Computed values

DFT-r2SCAN gives an O atom (bonded to 1 In and 2 Ga; 2.98 Å from the defect) at an O vacancy holding one H (charge -1; as H on metal; the missing O was bonded to 1 In, 1 Ga and 2 Zn; nearest metals Ga at 1.2 Å, Ga at 1.7 Å, Ga at 2.8 Å, Zn at 3.0 Å and In at 3.3 Å) in a-InGaZnO4 (cooling rate 3 K/ps) (remark: not checked against measurements; a learned potential made the glass; it may ionize in a larger cell; metals trap two of the electrons, and in HSE06 such forms are almost never as stable as charge +1; without the cell's charged background, about 0.2 eV higher per unit of positive charge; with the core hole its sign may differ) an initial-state O 1s binding-energy shift (relative to its element's mean in the defect-free film) of 0.20 eV and an initial-state O 1s binding-energy shift (relative to the same atom without the defect) of -0.02 eV.